Simulation summary

r2SCAN on HSE06 geometries run on beta-Si3N4 [P63/m], As on N's site, charge -3, spin 1/2, on the N site with 3 Si at a mean 1.74 Å, about C1 symmetry, nucleus: N with 3 Si at 1.70 to 1.82 Å, 4.11 Å from the atom with the most spin (remark: this charge is never the stable one; in a test radical the isotropic part was over 25% off the all-electron value) finished: isotropic hyperfine parameter A_iso of ¹⁴N = 19.4 MHz, dipolar hyperfine coupling T of ¹⁴N (A∥ = A_iso + 2T) = 2.31 MHz